PBEsol on HSE06 geometries run on Si-I, Vac_Si-B_Si complex, charge 0, spin 1/2, about Cs symmetry, nucleus: Si with 3 Si at 2.37 to 2.47 Å, 3.7 Å from the atom with the most spin, mean of 2 alike finished: ∫(ρ↑ − ρ↓) dV over the atom's Voronoi cell = 0.043 electrons